DFT results

Formula  Space group  Case  Method  Remark  Result
TiNi2Al5  P2/m  -  r2SCAN+rVV10  -  near-Fermi-level density of states (DOS, window half-width ≈ 0.4 eV) 0.547 states/eV per atom
Hf3B2Bi  P6_3/mmc  -  DFT (PBEsol)  doubtful  near-Fermi-level density of states (DOS, window half-width ≈ 0.4 eV) 0.407 states/eV per atom
Sc3Zr5N8  R-3m  neutral Sc vacancy, 32-atom cell  DFT (PBEsol)  -  near-Fermi-level density of states (DOS, window half-width ≈ 0.4 eV) 0.216 states/eV per atom
IrGa4Al  I4/mcm  substitutional silicon impurity at the gallium site, 1 of 16 replaced  hybrid DFT (HSE06)  doubtful  near-Fermi-level density of states (DOS, window half-width ≈ 0.4 eV) 0.262 states/eV per atom
PtCu5  Cm  -  hybrid DFT (HSE06)  -  near-Fermi-level density of states (DOS, window half-width ≈ 0.4 eV) 0.266 states/eV per atom
A15 Ti3Ir  Pm-3n  Cu substituting for Ti, 1 in 24  HISS  -  near-Fermi-level density of states (DOS, window half-width ≈ 0.4 eV) 0.607 states/eV per atom
TiSn2  Fddd  -  DFT (r2SCAN)  -  near-Fermi-level density of states (DOS, window half-width ≈ 0.4 eV) 0.659 states/eV per atom
CaIrFeGe2  I-4m2  substitutional zinc impurity at the iron site, 1 of 5 replaced  DFT (r2SCAN)  -  near-Fermi-level density of states (DOS, window half-width ≈ 0.4 eV) 0.514 states/eV per atom; DOS spin polarization near EF -7.90 %; net spin magnetization integrated over the cell 10.94 Bohr magnetons; max. atomic spin moment ms 2.805 Bohr magnetons
TiAl3-type Pd3In  I4/mmm  substitutional tungsten impurity at the indium site, 1 of 8 replaced  r2SCAN-L  -  near-Fermi-level density of states (DOS, window half-width ≈ 0.4 eV) 0.495 states/eV per atom
Heusler FeCo2Ga  -  substitutional silver impurity at the gallium site, 1 of 8 replaced  r2SCAN+rVV10  -  near-Fermi-level density of states (DOS, window half-width ≈ 0.4 eV) 0.451 states/eV per atom; DOS spin polarization near EF -25.73 %; net spin magnetization integrated over the cell 43.61 Bohr magnetons; max. atomic spin moment ms 2.989 Bohr magnetons
tetragonal FeSi2  -  substitutional lithium impurity at the iron site, 1 of 8 replaced  DFT (LDA)  -  near-Fermi-level density of states (DOS, window half-width ≈ 0.4 eV) 0.368 states/eV per atom
Hf3Se4Te2  P3m1  neutral selenium monovacancy (site 1 of 4), 36 atoms per supercell  HSE06+D3(BJ)  -  near-Fermi-level density of states (DOS, window half-width ≈ 0.4 eV) 0.177 states/eV per atom
La4SbAs2Te  P2/m  -  optB88-vdW  -  near-Fermi-level density of states (DOS, window half-width ≈ 0.4 eV) 0.342 states/eV per atom
LaNiGa3  I4mm  -  BEEF-vdW  -  near-Fermi-level density of states (DOS, window half-width ≈ 0.4 eV) 0.525 states/eV per atom
WMo2Pt  Amm2  substitutional tantalum impurity at the molybdenum site (site 2 of 3), 1 of 16 replaced  DFT (r2SCAN)  -  near-Fermi-level density of states (DOS, window half-width ≈ 0.4 eV) 0.791 states/eV per atom
Ba2Mg4InGa3  P-4m2  -  mBEEF  -  near-Fermi-level density of states (DOS, window half-width ≈ 0.4 eV) 0.607 states/eV per atom
YZnNiGe2  I-4m2  substitutional zirconium impurity at the yttrium site, 1 of 5 replaced  DFT (PBEsol)  -  near-Fermi-level density of states (DOS, window half-width ≈ 0.4 eV) 0.254 states/eV per atom
Rh7Pt5  C2/m  substitutional gold impurity at the platinum site (next to 3 Pt and 9 Rh), 20% Au doping  hybrid DFT (HSE06)  -  near-Fermi-level density of states (DOS, window half-width ≈ 0.4 eV) 1.079 states/eV per atom
SrYGa  P4/nmm  neutral yttrium monovacancy, 24 atoms per supercell  DFT (PBEsol)  -  near-Fermi-level density of states (DOS, window half-width ≈ 0.4 eV) 0.867 states/eV per atom
AuCu2Sn  Amm2  substitutional lithium impurity at the copper site (site 2 of 3), 25% Li doping  DFT (PBEsol)  -  near-Fermi-level density of states (DOS, window half-width ≈ 0.4 eV) 0.269 states/eV per atom
Ti3Ga2N  P4_132  neutral nitrogen monovacancy, 24 atoms per supercell  vdW-DF  -  near-Fermi-level density of states (DOS, window half-width ≈ 0.4 eV) 0.822 states/eV per atom
YAlGe  I4/mmm  substitutional hafnium impurity at the yttrium site, 1 of 10 replaced  MVS  -  near-Fermi-level density of states (DOS, window half-width ≈ 0.4 eV) 0.317 states/eV per atom
Ba3In2Sn3  P2_1/m  -  r2SCAN+rVV10+SOC  -  near-Fermi-level density of states (DOS, window half-width ≈ 0.4 eV) 0.355 states/eV per atom
Sc2Ir3Rh3B4  P2/m  Fe substituting for Rh (site 1 of 3), 1 in 6  BEEF-vdW  -  near-Fermi-level density of states (DOS, window half-width ≈ 0.4 eV) 0.386 states/eV per atom; DOS spin polarization near EF 9.65 %; net spin magnetization integrated over the cell 1.032 Bohr magnetons; max. atomic spin moment ms 0.175 Bohr magnetons